Q: What does DFT-r2SCAN give for argyrodite Cu8SiS6?
A: The mean electron mass is 0.30 m_e.